First-principles data

compound; symmetry; case; functional; remark; result
rhombohedral La1 Rh6 Se8; R-3, rhombohedral; neutral missing selenium atom (VSe) (3-fold site), simulation box of 30 atoms; optB88-vdW; -; density of states N(E) averaged over approximately E_F ± 0.4 eV 0.554 states/eV per atom
Ag3 Al2 Cu1; -; (110)-oriented slab, thickness ≈ 9 Å, indices referred to the ordered cell; r2SCAN; doubtful; density of states N(E) averaged over approximately E_F ± 0.2 eV 0.270 states/eV per atom
Nb2SiSTe; P3m1; -; PBEsol+DMFT; -; "maximum PM-phase persistent d-shell moment 0.095 Bohr magnetons; largest instantaneous d-shell moment m_inst 1.725 Bohr magnetons; ratio of the quasiparticle effective mass to the band mass 1.084"
monoclinic Cu3 F4 H2 O2; P2_1/c, monoclinic; neutral missing oxygen atom (VO), simulation box of 44 atoms; r2SCAN; not the ground state; "cell spin magnetic moment 10 Bohr magnetons; maximum atom-resolved spin moment 0.743 Bohr magnetons"
Sr2IrAuC; P4/mmm; Si substituting for C, 1 in 6; HSE03; -; density of states N(E) averaged over approximately E_F ± 0.4 eV 0.306 states/eV per atom
TlCrOsO6; P312; (11-20) surface, 7.6 Å film; PBEsol; -; EA 5.6 eV
cubic Cl2 K1 Tl1; Fm-3m, cubic; (110) surface plane, film 10.6 angstroms in thickness; HSE06; -; "⟨d_NN⟩ 3.177 angstrom; slab thickness between the outermost nuclei 8.169 angstrom; shortest interatomic distance 3.120 angstrom"
Ti6CuRhPt4; I4/mmm; -; PBEsol; -; calculated energy band gap 0.0 eV
monoclinic Ga1 K1 Se2; C2/c, monoclinic; (001) surface plane, film 21.4 angstroms in thickness; optB88-vdW; -; EA 2.8 eV
Co3 Sn1 Ta2; -; (10-10)-oriented slab, around 13 Å in thickness, indices relative to the ordered structure's axes, outermost Co exchanged for Fe; PBEsol; doubtful; WF 4.4 eV
orthorhombic Ag1 Cr1 S4 Ti1; I2_12_12_1, orthorhombic; substitutional tellurium impurity at the sulfur site (TeS) (next to 1 Ag, 2 Cr and 1 Ti), 1 out of 16; mBEEF; -; "cell spin magnetic moment 12 Bohr magnetons; maximum atom-resolved spin moment 3.022 Bohr magnetons"
rhombohedral Al1 Cu1 Se2; R3m, rhombohedral; (11-20) surface plane, film 11.9 angstroms in thickness; HSE06; -; EA 4.1 eV
monoclinic Ag3 Au1; C2/m, monoclinic; (010) surface plane, film 4.3 angstroms in thickness; r²SCAN+D3(BJ); -; γ_surf 1.4 J m⁻²
trigonal Ag3 Au2 Mg4; P-3m1, trigonal; substitutional palladium impurity at the silver site (PdAg) (14-fold site), 1 out of 12; r2SCAN; -; density of states N(E) averaged over approximately E_F ± 0.4 eV 0.267 states/eV per atom
trigonal Cd3 S2 Te1; P3m1, trigonal; (11-20) surface plane, film 8.5 angstroms in thickness; r2SCAN; -; γ_surf 0.3 J m⁻²
Ba2LaRuO6; P-1; N substituting for O (site 3 of 3), 1 in 24; r2SCAN; not the ground state; cell spin magnetic moment 9 Bohr magnetons